Compound, Symmetry, System, Functional, Remark, Result
Cd₃HgZn₄Te₈, "R3m, No. 160", -, r2SCAN, -, hole mass (harmonic mean over directions) 0.253 m_e
C₅H₅FIN, "P2₁/m, No. 11", -, r2SCAN+D4, doubtful, hole mass (harmonic mean over directions) 2.433 m_e
ScCr₂AlO₆, "R3, No. 146", -, PBEsol, doubtful, hole mass (harmonic mean over directions) 3.630 m_e
TlAu2BiCl6, R-3, -, r2SCAN, -, hole mass (harmonic mean over directions) 1.781 m_e
CsNa₂VO₄, "I4̄2m, No. 121", -, HSE06, doubtful, hole mass (harmonic mean over directions) 2.149 m_e
cubic perovskite BaTiO₃, -, at 12 GPa, LDA, doubtful, hole mass (harmonic mean over directions) 0.561 m_e
C12H9NOS2, P21/c, -, rVV10, doubtful: the cell isn't fully relaxed, hole mass (harmonic mean over directions) 1.869 m_e
MgCl2, -, "sheet, -0.5% biaxial strain in its plane", GLLB-SC, -, hole mass (harmonic mean over directions) 1.087 m_e
C₂₂H₁₈O₂, "P1̄, No. 2", at 3 GPa, r2SCAN+D3(BJ), doubtful, hole mass (harmonic mean over directions) 3.021 m_e
C₄H₁₀Cl₂N₁₀Zn, "C2/c, No. 15", at 4 GPa, r2SCAN, doubtful, hole mass (harmonic mean over directions) 4.915 m_e
TlPbBr3, Pnma, -, PBEsol, -, hole mass (harmonic mean over directions) 0.651 m_e
Mg₂C₃, "Pnnm, No. 58", at 12 GPa, r2SCAN, -, hole mass (harmonic mean over directions) 1.155 m_e; median energy of the optical transitions 5.253 eV